OH/NH-covered β-Si3N4(0001), with 6.0 OH nm⁻² and 6.0 NH nm⁻², reaction O-H* + HfCl4 → O-HfCl3* + HCl, surface cell area 1.50 nm² / optB88-vdW//r2SCAN+rVV10 (remark: r2SCAN+rVV10 missed its lab check on barriers; a lower path may exist; includes a surface proton's move; the slab has a lower form) / activation barrier relative to the adsorbed state 1.58 eV
adsorbate-free Si(001)-2×1 with SB steps in the rebonded configuration, reaction SbH3(g) → SbH2* + H* (dissociative adsorption) at two neighbouring rebonded atoms at a step's foot (bare Si and bare Si), 4.73 nm² supercell / r2SCAN+rVV10 (remark: this method missed its lab check on barriers; no saddle was found; the steps were kept buckled, though a level form with spins is lower in some methods) / activation barrier from the start of the path 0.00 eV
α-cristobalite SiO2(101) with 4.9 Q3 silanols (single Si-OH) per nm², reaction OH* + CF3COOH → O2CCF3* + H2O (surface group's replacement), 1.63 nm² supercell / ωB97M-V//r2SCAN+rVV10 (remark: not checked against measurements; a higher saddle may lie on the way; the saddle covers only a later part of the step) / Ea from the adsorbed state 1.02 eV / apparent activation energy (TS relative to the separated reactants) 0.17 eV / Ea,rev (from adsorbed products) 0.63 eV
clean TiN(100), reaction [C5H4N]* + Ru(PhEt)(Et-chd) → [C5H4N]Ru(PhEt)* + Et-chd (Ru(PhEt)(Et-chd) = (1-ethyl-1,4-cyclohexadiene)(ethylbenzene)ruthenium) at a full inhibitor layer of pyridine (bound by pyridine → C5H4N* + ½ H2; 4.5 per nm²), less one molecule per cell,, surface cell area 1.78 nm² / rev-vdW-DF2//r2SCAN+rVV10 (remark: not checked against measurements; from a constrained structure, not a true saddle; its electronic state is in doubt) / activation barrier relative to the adsorbed state 5.35 eV